DFT results

DFT-r2SCAN run on orthorhombic Ca₃Pd₂Bi₃ in Cmcm, orthorhombic finished: ratio of the second-greatest to the greatest of the three principal plasma energies = 0.81, share of sunlight that a flat surface absorbs = 54 %, transmittance of daylight through a film 10 nm thick = 32 %, plasmonic quality −ε1/ε2 at 633 nm = 0.00, reflectance at 633 nm = 44 %, contrast of the reflectance between polarisations at 633 nm = 13 points
r2SCAN+rVV10 run on tetragonal Ho₂ZnSb₄ in P-4m2, tetragonal finished: ratio of the second-greatest to the greatest of the three principal plasma energies = 1, share of sunlight that a flat surface absorbs = 47 %, transmittance of daylight through a film 200 nm thick = 0.00 %, plasmonic quality −ε1/ε2 at 555 nm = 0.00, reflectance at 555 nm = 46 %, contrast of the reflectance between polarisations at 555 nm = 0 points
DFT-r2SCAN run on FePd5 in Cmmm finished: ratio of the second-greatest to the greatest of the three principal plasma energies = 0.92, share of sunlight that a flat surface absorbs = 28 %, transmittance of daylight through a film 200 nm thick = 0.00 %, plasmonic quality −ε1/ε2 at 555 nm = 0.67, reflectance at 555 nm = 69 %, contrast of the reflectance between polarisations at 555 nm = 3 points
r2SCAN+rVV10 run on tetragonal In₄PbBi₃ in I4/mcm, tetragonal finished: ratio of the second-greatest to the greatest of the three principal plasma energies = 1, share of sunlight that a flat surface absorbs = 20 %, transmittance of daylight through a film 10 nm thick = 12 %, plasmonic quality −ε1/ε2 at 1550 nm = 0.09, reflectance at 1550 nm = 79 %, contrast of the reflectance between polarisations at 1550 nm = 8 points